{"formula": "c-Si", "case": "point defect Mn_Si, charge -2, spin 5/2, about Td symmetry, nucleus: Si with 4 Si at 2.35 to 2.36 Å, 7.71 Å from the atom with the most spin, mean of 12 alike", "xc": "DD-PBE0 on HSE06 geometries", "remark": "the isotropic part lacks core polarization", "isotropic ²⁹Si hyperfine parameter A_iso [MHz]": -0.82, "anisotropic HF interaction constant b for ²⁹Si (defined by A∥ = a + 2b) [MHz]": -0.15}